Calculated properties

When tetragonal GaYN₂ [P-4m2, No. 115] (ε_[001] = -0.75%, uniaxial) is calculated with GGA-PBE, the mean transverse strain is 0.300 %.
We ran GGA-PBEsol on trigonal ordered CdS₀.₅Se₀.₅ [P3m1, No. 156] (ε_[0001] = +1.5%, uniaxial) and found that its mean transverse strain is -0.481 %.
When tetragonal Co₄GdB₄ [P4₂/nmc, No. 137] (ε_[110] = +2.4%, uniaxial) is calculated with GGA-PBE, the mean transverse strain is -0.574 %.
When trigonal MoTiS₂Se₂ [P3m1, No. 156] (ε_[1-100] = -0.5%, uniaxial) is calculated with PBE+D3(BJ), the mean transverse strain is 0.116 %.
When trigonal ordered In₀.₅Ga₀.₅N [P3m1, No. 156] (ε_[11-20] = +1%, uniaxial) is calculated with GGA-PBE, the mean transverse strain is -0.267 %.
We ran GGA-PBE on tetragonal Ti₂SnBa₃O₉ [P4/mmm, No. 123] (ε_[001] = +1.6%, uniaxial) and found that its mean transverse strain is -0.407 %.
When Ta3W3N4 [P4mm] (+0.5% uniaxial strain along [110]) is calculated with r²SCAN, the mean transverse strain is -0.120 %.
When Cs6OCl4 [R-3c] (+1% uniaxial strain along [0001]) is calculated with GGA-PBEsol, the mean transverse strain is -0.260 %.
When trigonal ordered W₀.₂₅Mo₀.₇₅N [P-3m1, No. 164] (ε_[1-100] = -1%, uniaxial) is calculated with LDA, the mean transverse strain is 0.262 %.
When trigonal Sn₂Ge₅Si₅ [P3m1, No. 156] (ε_[11-20] = +3%, uniaxial) is calculated with GGA-PBE, the mean transverse strain is -0.587 %.
We ran GGA-PBE on rhombohedral magnesium tin nitride [R3m, No. 160] (ε_[0001] = +2%, uniaxial) and found that its mean transverse strain is -0.331 %.
When trigonal Co₂Ir [P3m1, No. 156] (ε_[1-100] = +0.5%, uniaxial) is calculated with GGA-PBE, the mean transverse strain is -0.132 %.